Computed values

According to PBE0-D3(BJ)//ωB97X-D3(BJ), the bimolecular oxidative-addition reaction between CoH(PF3)3(g) and NH3(g) producing CoH2(NH2)(PF3)3(g) (remark: the same calculation in ωB97M-V missed its lab check on activation energies; a lower saddle may exist) has an activation enthalpy at 298 K (from separated reactants, quintet path) of 305.7 kJ/mol.
At the ωB97M-V//ωB97X-D3(BJ) level, RuF5 + HCl → RuClF4 + HF (gas-phase protonolysis) (remark: this method missed its lab check on activation energies) shows a quartet-path enthalpy barrier at 298 K measured from the separated reactants of -54.1 kJ/mol.
According to r²SCAN-D4//ωB97X-D3(BJ), the gas-phase protolysis Ti(CH3)Cl3 + HI → TiCl3I + CH4 (remark: the same calculation in ωB97M-V missed its lab check on activation energies) has a Δ‡H at 298 K (singlet PES, referenced to separated reactants) of 44.5 kJ/mol.
At the PBE0-D3(BJ)//ωB97X-D3(BJ) level, SnCl4 + CH3SH → Sn(CH3S)Cl3 + HCl (gas-phase protonolysis) (remark: the same calculation in ωB97M-V missed its lab check on activation energies) shows a Δ‡H at 298 K (singlet PES, referenced to separated reactants) of 32.0 kJ/mol.
According to PW6B95-D3(BJ)//ωB97X-D3(BJ), the gas-phase protolysis ScCp2Cl + HCOOH → Sc(HCOO)Cp2 + HCl (remark: the same calculation in ωB97M-V missed its lab check on activation energies; the saddle lies below the separated products) has a Δ‡H at 298 K (singlet PES, referenced to separated reactants) of -29.3 kJ/mol.
At the ωB97M-V//ωB97X-D3(BJ) level, Sn(OH)3Cl + H2O → Sn(OH)4 + HCl (gas-phase protonolysis) (remark: this method missed its lab check on activation energies; the saddle lies below the separated products) shows a Δ‡H at 298 K (singlet PES, referenced to separated reactants) of 34.1 kJ/mol.
According to r²SCAN-D4//ωB97X-D3(BJ), the gas-phase formation of Ta(CH3O)4(SiH3) and SiH3OCH3 from Ta(CH3O)5 and Si2H6 by silylation (remark: not checked against measurements) has a Δ‡H at 298 K (singlet PES, referenced to separated reactants) of 75.4 kJ/mol.
At the PW6B95-D3(BJ)//ωB97X-D3(BJ) level, the bimolecular oxidative-addition reaction between Pt(CH2CHCH2)2(g) and CH4(g) producing PtH(CH2CHCH2)2(CH3)(g) (remark: the same calculation in ωB97M-V missed its lab check on activation energies) shows a Δ‡H at 298 K (singlet PES, referenced to separated reactants) of 191.1 kJ/mol.